Calculated properties

| crystal | space group | system | functional | remark | formation energy from the elements [eV/atom] | measured |
|---|---|---|---|---|---|---|
| monoclinic NbAsP | C2/m, #12 | - | r2SCAN meta-GGA | - | -0.7 | - |
| PdNiSi2 | Pmn21 | - | DFT (PBE) | doubtful: it includes the strain energy of another functional's geometry | -0.4 | - |
| tetragonal WRuO4 | P-421m, #113 | - | DFT (PBE) | doubtful: it includes the strain energy of another functional's geometry | -1.6 | - |
| orthorhombic Zn3Ag | Imm2, #44 | - | PET-MAD-S 1.6 (machine-learned potential) | - | 0.0 | Zn3Ag (P63/mmc): formation enthalpy = -21.8 kJ/mol (298 K) |
| Ge3As4 | P31c | - | DFT (PBEsol) | - | 0.1 | - |
| orthorhombic WMoS4 | Pmmn, #59 | - | r²SCAN+D3(BJ) | - | -1.0 | - |
| ScBiSSeTe | - | atomically thin sheet | MACE-MPA-0 (machine-learned potential) | - | -0.9 | - |
| triclinic In4AlSbAs4 | P1, #1 | - | PBE+SOC | doubtful: it includes the strain energy of another functional's geometry | -0.3 | - |